Compound  Symmetry  Theory  Result
CsRbSbF$_{5}$  Cmcm, #63  HSE  calculated bandgap 6.12 eV
Tb$_{5}$Ge$_{3}$C  P6$_{3}$/mcm, #193  r²SCAN  Im ε$_{inter}$ at ħω = 0.5 eV 25; Im ε$_{inter}$ at ħω = 0.75 eV 17; Im ε$_{inter}$ at ħω = 1 eV 27; Im ε$_{inter}$ at ħω = 1.25 eV 23; Im ε$_{inter}$ at ħω = 1.5 eV 15; Im ε$_{inter}$ at ħω = 2 eV 13